First-principles data

1. B1 scandium monosulphide: mBEEF density of states within about 0.4 eV of the Fermi energy 0.540 states/eV per atom
2. HgAlPSe (R3m, #160): WC calculated smallest direct gap 0.510 eV
3. GeV2S4Se2 (P-3m1): rVV10+SOC calculated energy gap 0.00 eV
4. α-TeO2 (P41212): r2SCAN a-axis lattice constant 4.845 angstrom, c-axis lattice parameter 7.702 angstrom, ρ_calc 5.864 g/cm³, ⟨d_NN⟩ 1.885 angstrom; vs lab value: a = 4.81, c = 7.613 Å (paratellurite, tetragonal), density = 5.9 g/cm³ (paratellurite, single crystal, 293 K)